Calculations on KRa2IO6 (C2/m) with r2SCAN yield an energy to give off O2 of 2.85 eV per molecule and a mass that the first step gives off as O2 of 9.0 %.

Calculations on Zr2RuPd (Fm-3m) with PBE yield an energy of formation of -0.59 eV per atom.